PbZr0.5Sn0.5O3/CaHfO3 heterojunction, strained to PrScO3 (001) by a dielectric-dependent hybrid with spin–orbit coupling => valence band offset (PbZr0.5Sn0.5O3 relative to CaHfO3) 0.942 eV, calculated energy gap of PbZr0.5Sn0.5O3 3.173 eV, calculated energy gap of CaHfO3 6.637 eV
Fm-3m YN(100)/Fm-3m MgO(100) stack by r2SCAN+rVV10 with HSE06 band edges => valence band offset (YN relative to MgO) 3.17 eV, conduction band offset (YN relative to MgO) -2.46 eV